DFT results

With r²SCAN+SOC, we obtain for L12 SnPt$_3$ an electronic density of states near the Fermi level (within about 0.2 eV) of 0.331 states/eV per atom and an average Fermi velocity of 2.594 10⁵ m/s.

Calculations on In$_4$NPAs$_2$ [P3m1, no. 156] with r2SCAN yield an electronic density of states near the Fermi level (within about 0.2 eV) of 0.080 states/eV per atom.

Calculations on NiIr$_7$ [Fm$\bar{3}$m, no. 225] with WC yield an electronic density of states near the Fermi level (within about 0.2 eV) of 1.178 states/eV per atom and a spin polarization P close to the Fermi level of 3.50 %.

Calculations on Ni$_2$PtCo$_3$ [P2/m, no. 10] (+1.5% uniaxial strain along [010]) with HSE06 yield an electronic density of states near the Fermi level (within about 0.2 eV) of 0.287 states/eV per atom, a spin polarization P close to the Fermi level of -30.44 % and a largest atomic spin magnetic moment of 2.244 Bohr magnetons.

Calculations on Sn$_4$Ag$_2$Co [C2/m, no. 12] (on the lattice of PdAg2Sn4) with optB88-vdW yield an electronic density of states near the Fermi level (within about 0.2 eV) of 0.404 states/eV per atom.

With HSE06, we obtain for Co$_3$TaSi$_5$ [I$\bar{4}$m2, no. 119] an electronic density of states near the Fermi level (within about 0.2 eV) of 0.227 states/eV per atom.

Calculations on In$_2$Al$_2$SbTe$_3$ [Imm2, no. 44] with r2SCAN yield an electronic density of states near the Fermi level (within about 0.2 eV) of 0.327 states/eV per atom.

Calculations on WRb$_2$Br$_2$I$_4$ [I4/mmm, no. 139] with PBEsol (remark: doubtful: a missing or small moment may come from starting with too little spin, or none) yield an electronic density of states near the Fermi level (within about 0.2 eV) of 1.044 states/eV per atom.

With rSCAN, we obtain for NiV$_7$ [I4/mmm, no. 139] an electronic density of states near the Fermi level (within about 0.2 eV) of 0.938 states/eV per atom.

Calculations on Pd$_5$Zr$_3$ [P4/mmm, no. 123] with r2SCAN yield an electronic density of states near the Fermi level (within about 0.2 eV) of 0.483 states/eV per atom, a Hill-averaged shear modulus G$_H$ of 49.76 GPa, a Young's modulus (Voigt–Reuss–Hill average) of 135.3 GPa, a C11 of 202.8 GPa, a C12 of 159.0 GPa and a C13 of 113.7 GPa.

With LDA, we obtain for PuSi$_2$ [I4$_1$/amd, no. 141] (remark: not the ground state) an electronic density of states near the Fermi level (within about 0.2 eV) of 2.441 states/eV per atom, a spin polarization P close to the Fermi level of 76.55 % and a largest atomic spin magnetic moment of 4.716 Bohr magnetons.

Calculations on Tl$_3$HgIr$_4$ [P4/mmm, no. 123] with SCAN (remark: doubtful) yield an electronic density of states near the Fermi level (within about 0.2 eV) of 0.488 states/eV per atom.